Calculated properties

| Crystal | Symmetry | Functional | Shear modulus G [GPa] | Tensile modulus [GPa] |
|---|---|---|---|---|
| S2 Sc1 Zr1 | #166 | r²SCAN+rVV10 | 62 | 160 |